First-principles data

r2SCAN+rVV10 run on Sn4Tl3CsS6 [R3, No. 146] finished: net magnetic moment μ = 0.0 Bohr magnetons per atom
PBE0 run on Cs2ErAlO4 [I-4] (remark: 4f levels left out) finished: computed band gap = 5.8 eV
r2SCAN+U run on MgV3O6 [P1] finished: cell volume per atom = 11 Å^3/atom
r2SCAN run on TmY7Ac8O24 [P-1] finished: E_f = -3.8 eV/atom
HSE06 run on ZnMn2WN4 [Pmn21], temperature: 300 (remark: without scattering by spins) finished: κ_L along the highest-κ_L direction (BTE, HSE06, 300 K) = 28.97 W m⁻¹ K⁻¹, average isotopically pure lattice thermal conductivity at 300 K (BTE, HSE06) = 26.71 W m⁻¹ K⁻¹, κ_ph(300 K) along a from HSE06 Boltzmann transport calculations = 28.97 W m⁻¹ K⁻¹, lattice contribution to the thermal conductivity along b at 300 K (Boltzmann transport, HSE06 hybrid functional) = 19.99 W m⁻¹ K⁻¹, c-axis lattice thermal conductivity at 300 K from the Boltzmann transport equation with HSE06 = 28.69 W m⁻¹ K⁻¹
r2SCAN run on vanadium disilicide [F222, No. 22], (011) slab finished: surface energy = 2.2 J m-2
derived from HSE06 and from r2SCAN's bands fitted to HSE06's (with spin-orbit coupling) run on AlGeO2N [Cc, No. 9], temperature: 300, bands: hse06, carriers: electrons, doping: 19 finished: computed band gap with SOC = 4.79 eV
r2SCAN run on Re2W2Ca2KRbO16 [P2, No. 3] finished: computed minimum direct band gap = 3.57 eV
r2SCAN run on Ga3Cu2Pr [P6/mmm, No. 191] finished: lowest principal value of ρ_e-ph at 300 K from the r2SCAN functional = 17.09 uOhm cm, resistivity anisotropy ρ_max/ρ_min (r2SCAN) = 1.07, phonon contribution to the resistivity at 77 K (Ziman formula, r2SCAN meta-GGA) = 3.42 uOhm cm, temperature coefficient of the phonon-limited resistivity at 300 K in r2SCAN = 0.350 % per K, Drude scattering time τ at 300 K = 10.9 fs, r2SCAN plasma frequency = 5.00 eV
r2SCAN+U run on Fe5O6 [P21, No. 4] finished: mass per unit volume = 5.55 g/cm^3, signed distance to the hull of all other phases (positive above) = 52 meV per atom
PBEsol run on Ta2Hf2C2SbP [P-6m2, No. 187] finished: cell volume per atom = 15 Å^3/atom
HSE06 run on Rb3As4OCl6F7 [P1, No. 1] finished: computed band gap = 5.0 eV
r2SCAN run on TiGaAcSrO6 [P4/nmm, No. 129], (210) slab finished: surface energy = 1.4 J m-2
r2SCAN, for the best-conducting or the mean polarisation run on Nd3CaTe4 [Pm-3m, No. 221] finished: lowest plasmon energy (best-conducting or mean polarization) = 1.92 eV
r2SCAN run on Hg5Pd3Na [Aem2, No. 39] finished: shear modulus G = 19 GPa, tensile modulus = 51 GPa
r2SCAN run on CaAlNbO5 [Cc] finished: E_f = -3.2 eV/atom
r2SCAN+rVV10 run on Pb3SbTe2 [P-3m1, No. 164] finished: cell volume per atom = 33 Å^3/atom
phonons alone in r2SCAN, at 300 K run on Ni2MgGe [Fm-3m, No. 225], spin-orbit: if heavy finished: phonon-limited electrical resistivity at 300 K = 14.82 uOhm cm, electron λ_mfp (300 K, r2SCAN, any SOC correction applied) = 7.4 nm
r2SCAN run on In2Pt2Sc [P63/mmc, No. 194] finished: highest Γ-point phonon frequency without LO–TO splitting = 163 1/cm, minimum optical vibrational frequency = 32 1/cm, frequency ω for in-phase motion of scandium and its periodic copies = 145 1/cm
r2SCAN run on MoV5Ge2 [P-4m2, No. 115] finished: net magnetic moment μ = 0.0 Bohr magnetons per atom
TASK run on B3 beryllium telluride finished: computed E_g,dir^TASK − E_g,fund^TASK = 1.61 eV
r2SCAN+rVV10 run on MgCdZn2Te4 [Cm] finished: mass per unit volume = 5.18 g/cm^3, signed distance to the hull of all other phases (positive above) = 22 meV per atom, cohesive energy E_c = 2.68 eV/atom
Boltzmann transport with scattering in proportion to the density of states (r2SCAN's bands fitted to HSE06's, with spin-orbit coupling) run on Ba3Ge4As6 [C2/m], temperature: 300, bands: hse06, doping: 19 finished: Seebeck coefficient α at 300 K for 10¹⁹ cm⁻³ electron doping with relaxation time τ ∝ 1/DOS = -251 μV/K, Seebeck coefficient α at n_h = 10¹⁹ cm⁻³ and T = 300 K with relaxation time τ ∝ 1/DOS = 201 μV/K
r2SCAN+rVV10 run on As2SO8 [Cc, No. 9] finished: E_f = -1.2 eV/atom